First-principles data

r2SCAN run on wurtzite GaN (space group P63mc), B on Ga's site next to Fe on Ga's site, charge 0, C1 symmetry, local vibrational mode: the 4th highest of 7, mostly of atoms other than the defect's B, in a phonon gap finished: fractional contribution to the kinetic energy of the mode from one nitrogen atom located 1.65 Å from the defect boron = 0.37, fractional contribution to the kinetic energy of the mode from one nitrogen atom located 1.66 Å from the defect boron = 0.23, fractional contribution to the kinetic energy of the mode from one nitrogen atom located 1.67 Å from the defect boron = 0.11, fractional contribution to the kinetic energy of the mode from one nitrogen atom located 1.68 Å from the defect boron = 0.10, mode KE fraction on one nearby Fe = 0.02